Simulation summary

GaAs, doped with 10^16.85 cm⁻³ Mg, grown at 580 °C with anion share 0.35 and 10^−1 bar of hydrogen, annealed at 550 °C by HSE (33% exact exchange) with charged-cell correction → acceptor binding energy 0.0209 eV
Cs₂YbI₂Br₂ (I4/mmm, No. 139) by r²SCAN+rVV10 → ΔHf -1.99 eV atom⁻¹
MgSc₂S₄ (Fd-3m, No. 227) by r²SCAN+rVV10 → crystal density 2.68 g/cm³, signed distance to the hull of all other phases (positive above) -6 meV per atom, cohesive energy Ec 5.29 eV atom⁻¹
HfZrO₂(TeO₃)₂ (P2₁, No. 4) by r²SCAN+D4 → V/N 12.8 Å^3/atom
Nb₂NiSi₂ (Cm, No. 8), helium interstitial defect by DFT-r2SCAN → binding energy of an extra helium atom to the host lattice -2.62 eV, volume occupied by a single inserted He atom 5.0 Å³, change in total cell magnetisation on addition of one helium atom 0.00 μB
TmAgSe₂ (P2₁2₁2₁, No. 19), hydrogen interstitial defect by the study of a defect (r²SCAN, against HSE06's band edges) → mid-gap defect formation energy in the most favourable chemical-potential limit 1.73 eV
NiBe (Pm-3m), (210) surface, no spin by DFT-PBE → workfunction 4.65 eV
VCl3 (R-3) by r²SCAN+rVV10 → saturation magnetisation μ_0M_s 0.25 T, E(lowest non-FM order) − E(FM) 3 meV per magnetic atom
Pa3Al (I4/mmm), (001) surface by r²SCAN+rVV10 → specific surface energy 1.98 J m-2
Rh grown at 0.5 ML/s on Rh(100) held at 620 K by DFT-PBE → adatom diffusion barrier on a flat terrace 0.912 eV, step-descent barrier 1.21 eV
Ba₂SiSe₄ (Pnma, No. 62) by r²SCAN+rVV10 → magnetic moment 0.00 μB/atom
CuGaS₂-based alloy (CuGaSe₂ fraction: 50%, dopant: Li, doping level: 10^19/cm³, growth temp.: 600 °C, anion share: 1, Cu share: 1) by VASP (PBEsol with hybrid band edges) → acceptor binding energy 0.0630 eV
ScPdAl₂ (Cmcm, No. 63) by DFT-r2SCAN → V/N 17.3 Å^3/atom
Si-substituted ATO-type AlAsO₄ in the H form by r²SCAN-D4 → E_bind(NH₃) 130 kJ/mol, E_bind(PH₃) 61.6 kJ/mol, ρ_calc 2.57 g/cm³
BiCd₂O₂(PO₄) (Cmc2₁, No. 36) by DFT-r2SCAN → V/N 13.6 Å^3/atom
TaSBr (Imm2) by DFT-PBEsol → ΔHf -1.01 eV atom⁻¹